crystal  space group  case  functional  remark  result
ZrB2  P6/mmm  AlB2-type structure, in tension along [0001], other stresses relaxed  DFT-r2SCAN  -  transverse strain (perpendicular to the load and to [2-1-10], at 1% tensile strain) -0.2 %; transverse strain (perpendicular to the load and to [2-1-10], at 2.5% tensile strain) -0.5 %; transverse strain (perpendicular to the load and to [2-1-10], at 5% tensile strain) -0.8 %; transverse strain (perpendicular to the load and to [2-1-10], at 7.5% tensile strain) -1.2 %; transverse strain (perpendicular to the load and to [2-1-10], at 10% tensile strain) -1.5 %; transverse strain (perpendicular to the load and to [2-1-10], at 12.5% tensile strain) -1.8 %
MgO  Fm-3m  in tension along [100], other stresses relaxed  DFT-r2SCAN  past the first instability in r2SCAN  transverse strain (perpendicular to the load and to [010], at 10% tensile strain) -1.9 %
BeSe  F4̄3m  under [100] uniaxial tensile stress  DFT-r2SCAN  past the first instability in r2SCAN  transverse strain (perpendicular to the load and to [010], at 45% tensile strain) -3.3 %; transverse strain (perpendicular to the load and to [010], at 47.5% tensile strain) -3.2 %; transverse strain (perpendicular to the load and to [010], at 50% tensile strain) -3.0 %; transverse strain (perpendicular to the load and to [010], at 52.5% tensile strain) -2.9 %; transverse strain (perpendicular to the load and to [010], at 55% tensile strain) -2.9 %; transverse strain (perpendicular to the load and to [010], at 57.5% tensile strain) -2.9 %
InP  P6₃mc  wurtzite-type, stretched along [0001] with transverse and shear stresses relaxed to zero  DFT-r2SCAN  -  transverse strain (perpendicular to the load and to [2-1-10], at 15% tensile strain) -1.8 %; transverse strain (perpendicular to the load and to [2-1-10], at 16% tensile strain) -1.8 %; transverse strain (perpendicular to the load and to [2-1-10], at 17.5% tensile strain) -1.8 %; transverse strain (perpendicular to the load and to [2-1-10], at 20% tensile strain) -1.6 %
TiN  Fm3̄m  ordered alloy with sulfur at a site fraction x = 1/8 on the nitrogen sublattice, neutral Ti8N7S cell of symmetry Fm-3m, in tension along [100], other stresses relaxed  DFT-r2SCAN  -  transverse strain (along [010], at 1% tensile strain) -0.2 %; transverse strain (along [010], at 2.5% tensile strain) -0.4 %; transverse strain (along [010], at 5% tensile strain) -0.7 %; transverse strain (along [010], at 7.5% tensile strain) -1.1 %; transverse strain (along [010], at 10% tensile strain) -1.5 %; transverse strain (along [010], at 12.5% tensile strain) -1.8 %
Pd₂Al₃  P3̄m1  D5_13, tensile loading in the [101̄0] direction under uniaxial stress  DFT-r2SCAN  -  transverse strain (perpendicular to the load and to [-12-10], at 1% tensile strain) -0.2 %; transverse strain (perpendicular to the load and to [-12-10], at 2.5% tensile strain) -0.4 %; transverse strain (perpendicular to the load and to [-12-10], at 5% tensile strain) -0.8 %; transverse strain (perpendicular to the load and to [-12-10], at 7.5% tensile strain) -1.0 %; transverse strain (perpendicular to the load and to [-12-10], at 10% tensile strain) -1.2 %; transverse strain (perpendicular to the load and to [-12-10], at 12.5% tensile strain) -1.4 %
BAs  F4̄3m  relaxed [100] tensile loading at a fixed hydrostatic pressure of −2 GPa, stress and strain measured from equilibrium at that pressure  DFT-r2SCAN  -  transverse strain (along [010], at 15% tensile strain) -1.2 %; transverse strain (along [010], at 17.5% tensile strain) -1.2 %; transverse strain (along [010], at 20% tensile strain) -1.0 %; transverse strain (along [010], at 22.5% tensile strain) -0.8 %; transverse strain (along [010], at 25% tensile strain) -0.6 %; transverse strain (along [010], at 27.5% tensile strain) -0.5 %
W  Im3̄m  ordered alloy with tin at a site fraction x = 1/16 on the tungsten sublattice, uncharged W₁₅Sn ordered cell, symmetry Pm-3m, pulled along [100] under uniaxial stress  DFT-r2SCAN  -  transverse strain (perpendicular to the load and to [010], at 15% tensile strain) -4.8 %; transverse strain (perpendicular to the load and to [010], at 17.5% tensile strain) -5.7 %; transverse strain (perpendicular to the load and to [010], at 20% tensile strain) -6.8 %